Computed values

added oxygen atom in amorphous Mo₃₆Si₁₈N₄₆, averaged over cells, highest saddle of the easiest percolating path; r2SCAN (remark: a learned potential made the glass); r_min from O to the host: 1.76 Å; number of nearest neighbors of O: 4